{"compound": "intermetallic Y3Ni4Zn2", "space_group": "#12", "method": "DFT-r2SCAN", "resistivity × MFP, worst axis [×10⁻¹⁶ Ω m²]": 23.4}
{"compound": "lanthanum nickel gold germanide (LaNiAuGe2)", "space_group": "#119", "method": "DFT-r2SCAN", "resistivity × MFP, worst axis [×10⁻¹⁶ Ω m²]": 16.8}
{"compound": "intermetallic Ta3Cr8In", "space_group": "#156", "method": "DFT-r2SCAN", "resistivity × MFP, worst axis [×10⁻¹⁶ Ω m²]": 23.5}
{"compound": "Sr2Y2Si2O", "space_group": "#139", "method": "DFT-r2SCAN", "resistivity × MFP, worst axis [×10⁻¹⁶ Ω m²]": 399}
{"compound": "Sc2Ni2Zn3", "space_group": "C2/m", "method": "DFT-r2SCAN", "resistivity × MFP, worst axis [×10⁻¹⁶ Ω m²]": 24.7}
{"compound": "iron nickel antimonide (FeNi5Sb)", "space_group": "#123", "method": "DFT-r2SCAN", "resistivity × MFP, worst axis [×10⁻¹⁶ Ω m²]": 41.0}
{"compound": "intermetallic Co2NiPt8", "space_group": "#12", "method": "DFT-r2SCAN", "resistivity × MFP, worst axis [×10⁻¹⁶ Ω m²]": 15.3, "spin polarisation of the current [%]": 5}
{"compound": "intermetallic Ti6Ru5Ga", "space_group": "#71", "method": "DFT-r2SCAN", "resistivity × MFP, worst axis [×10⁻¹⁶ Ω m²]": 33.4}
{"compound": "Ca2Rh4GeAs3", "space_group": "P-4m2", "method": "DFT-r2SCAN", "resistivity × MFP, worst axis [×10⁻¹⁶ Ω m²]": 62.0}
{"compound": "HfGe", "space_group": "Pnma", "method": "DFT-r2SCAN", "resistivity × MFP, worst axis [×10⁻¹⁶ Ω m²]": 45.5}
{"compound": "Ni6ZnGa", "space_group": "P4/mmm", "method": "DFT-r2SCAN", "resistivity × MFP, worst axis [×10⁻¹⁶ Ω m²]": 9.88, "spin polarisation of the current [%]": 7}
{"compound": "intermetallic CrNi2Ir", "space_group": "#123", "method": "DFT-r2SCAN", "resistivity × MFP, worst axis [×10⁻¹⁶ Ω m²]": 7.79, "spin polarisation of the current [%]": 53}